{"compound": "the aqueous oxidation of the Ge-H bond of Ge(GeH3)2F-H (a cluster model of germanium) by HO2⁻", "system": "3 further explicit waters, etchant at 1 mol/L, multistep oxidation", "method": "LC-ωPBE-D3(BJ)/SMD//B3LYP-D4", "remark": "this method missed its lab check", "ΔG(separated reactants → reactant complex) at 25 °C [kJ/mol]": 11.0, "G(adduct intermediate) − G(separated reactants) at 25 °C [kJ/mol]": -9.5, "G(TS2) − G(separated reactants) for H–O bond making, Ge–H and O–O bond breaking and H transfer at 25 °C [kJ/mol]": 132.7, "ΔGPC relative to isolated reactants (T = 25 °C) [kJ/mol]": -381.4}
{"compound": "reactant-complex minimum along the gas-phase reaction coordinate for MoOF4 + HOSiH2OSiH2OH → Mo(OSiH2OSiH2OH)(OH)F4", "system": "singlet; second reactant: a molecular model of a pair of neighbouring silanols; surface modeled: silica", "method": "r2SCAN-D4//ωB97X-D3(BJ)", "remark": "not checked against measurements", "ΔH(298 K) relative to separated reactants [kJ/mol]": -75.9}
{"compound": "a-InGaZnO4 model prepared by cooling at 270 K/ps", "system": "O atom (bonded to 1 In and 2 Ga; 3.49 Å from the defect) at an O vacancy holding one H (charge -1; as H on metal; the missing O was bonded to 1 In and 2 Ga; nearest metals Ga at 1.7 Å, Ga at 1.8 Å, In at 2.5 Å, Ga at 3.4 Å and Zn at 3.4 Å)", "method": "r2SCAN", "remark": "such values missed their lab check; a learned potential made the glass; metals trap two of the electrons, and in HSE06 such forms are almost never as stable as charge +1; includes a lasting rearrangement of the glass", "NQCC C_Q for ¹⁷O [MHz]": 6.24, "ηQ": 0.15}
{"compound": "P42/nmc tetragonal HfO2, Cd on 9.38% of cation sites, compensating O vacancies on 4.69% of O sites", "system": "relaxed lattice parameters and positions (zero stress), one Hf29Cd3O61 SQS, no configurational averaging", "method": "HSE06", "remark": "not checked against measurements; the tetragonal cell is distorted, and is tetragonal only on average", "calculated electronic band gap (counting any defect levels) [eV]": 5.2}